Computed values

According to RPBE, diffusion of the pair of substitutional Cl and a vacancy on Cu sites along the (101)[010] symmetric tilt grain boundary in θ-CuAl2 (remark: not checked against measurements; the defect's lowest form includes an antisite, and might come apart; a lower structure of the clean boundary exists) has a segregation energy from the same defect in bulk CuAl2 (negative if bound) of -1.18 eV.